Relaxed structures from a DFT study of the recoil ejection of ZrF from the surface of initially bare monoclinic ZrO2(-111), then modified (O replaced by 2 F: 6.8 per nm²); 3 Zr-F and 1 F-Zr bonds to the surface and whose Zr lies 2.95 Å below the highest atom

They can include metastable forms, forms that only their symmetry keeps from distorting, and reference structures, such as a clean host or a free molecule. Many lattices were held, and may come from another functional. Learned potentials proposed many of the starting structures, and made any amorphous part.

A slab (18 F, 63 O and 36 Zr atoms), relaxed in r2SCAN with the first 36 atoms held:
117
Lattice="11.9703 0 0 -4.9808 11.1149 0 0 0 24.2" pbc="T T F"
O 8.003 3.232 2
O 2.352 6.937 2
O -3.298 10.642 2
O 10.682 0.442 2.446
O 5.031 4.147 2.446
O -0.619 7.852 2.446
O 4.436 0.532 2.537
O -1.214 4.237 2.537
O 5.106 7.942 2.537
O 8.232 0.659 2.926
Zr 9.528 2.347 2.899
O 2.582 4.364 2.926
Zr 3.877 6.052 2.899
O -3.069 8.069 2.926
Zr -1.773 9.757 2.899
O 1.8 2.027 3.142
O 8.12 5.732 3.142
O 2.47 9.437 3.142
Zr 3.832 2.599 3.155
Zr -1.819 6.304 3.155
Zr 4.501 10.009 3.155
Zr 6.307 0.128 3.431
Zr 0.589 0.353 3.428
Zr 0.657 3.833 3.431
Zr 6.909 4.058 3.428
Zr 6.976 7.538 3.431
Zr 1.258 7.763 3.428
O 5.876 2.143 3.948
O 0.226 5.848 3.948
O 6.546 9.553 3.948
O -0.562 2.257 4.149
O 5.758 5.962 4.149
O 0.108 9.667 4.149
O 8.593 3.098 4.498
O 2.943 6.803 4.498
O -2.708 10.508 4.498
O 3.755 2.972 5.145
O -1.892 6.673 5.138
O 4.438 10.376 5.13
O 6.675 0.207 5.519
O 1.033 3.899 5.524
O 7.368 7.62 5.515
O 0.244 0.317 5.732
O 6.571 4.034 5.731
O 0.904 7.724 5.731
Zr 5.486 2.099 6.091
Zr -0.098 5.784 6.088
Zr 6.211 9.475 6.054
O 4.247 0.446 6.205
Zr -0.296 2.297 6.236
O -1.393 4.16 6.23
O 4.931 7.868 6.193
Zr 0.376 9.695 6.249
Zr 6.029 6.011 6.251
Zr 8.609 3.605 6.511
Zr -2.691 11.013 6.534
O 9.74 1.729 6.607
O 4.139 5.443 6.642
Zr 2.951 7.281 6.561
O -1.543 9.153 6.642
Zr 8.426 0.156 6.732
Zr 2.814 3.876 6.831
Zr -2.843 7.564 6.777
O 1.706 1.919 7.132
O 8.051 5.619 7.134
O 2.398 9.324 7.094
O 7.294 2.01 7.296
O 1.679 5.69 7.286
O -3.991 9.411 7.308
O -1.183 6.617 7.636
O 5.153 10.305 7.62
O 4.488 2.886 7.675
F -0.367 2.698 8.375
F 6.118 6.658 8.374
F 0.423 10.286 8.38
O 8.926 3.661 8.623
O 3.394 7.431 8.635
O 2.658 0.001 8.654
O 8.067 0.084 8.836
O 2.457 3.795 8.916
O -3.231 7.489 8.923
F 6.403 4.027 9.037
O 0.856 7.646 9.042
O 0.171 0.248 9.259
Zr 1.544 1.77 9.271
Zr 7.983 5.516 9.299
Zr 2.253 9.136 9.256
Zr 7.637 2.051 9.423
F 0.013 4.917 9.371
Zr -3.613 9.552 9.496
Zr 5.217 10.805 9.567
Zr 1.931 5.844 9.708
Zr -1.058 7.152 9.652
O 5.74 1.546 9.889
Zr 4.44 3.279 9.851
F 4.226 5.461 9.866
O 6.448 8.996 10.007
O -1.543 9.051 10.094
O 9.623 1.597 10.185
Zr -1.533 3.533 10.328
O -2.252 5.53 10.285
Zr 4.971 7.517 10.311
O 4.001 9.362 10.335
O 3.224 1.778 10.408
Zr -0.758 11.029 10.367
F 0.338 2.603 10.736
F 6.759 6.266 10.724
F 1.117 9.992 10.745
F 8.074 3.563 10.862
F 2.728 7.329 10.938
F 0.217 6.53 11.128
F -3.083 10.741 11.083
F 2.191 4.729 11.27
F 5.211 3.713 11.545
F -1.53 3.641 12.211
F 5.009 7.46 12.198
F -0.68 11.088 12.251
